Simulation summary

| Compound | Symmetry | System | Functional | Height relative to the unrelaxed step edge [Å] | Lateral distance from the unrelaxed step edge (positive towards the lower terrace) [Å] | Nearest Bi–Cu separation [Å] |
|---|---|---|---|---|---|---|
| Cu | Fm-3m | solute Bi on the (111) surface, unreconstructed, with the A step (close-packed, with a square microfacet), on the vicinal (557) surface with terraces 12.4 Å wide, one Bi per 7.6 Å of step, with Bi attached to the step as an adatom | GGA-PBEsol | 0.22 | 2.25 | 2.69 |